DFT results

Ca2ThS3 in C2/m; r2SCAN; average volume per atom: 23.2 Å³ per atom